When NbZrO4 in P-4m2 is calculated with DFT (PBEsol), the volume per atom is 10.6 Å³ per atom.